NaTlMg2F6 [No. 146] by r2SCAN, of the electrons alone, at long wavelengths => index of refraction (n) 1.578, n_max − n_min 0.002
K3Ta3O6(BO3)2 [P-62m] by r2SCAN, of the electrons alone, at long wavelengths => index of refraction (n) 1.968, n_max − n_min 0.055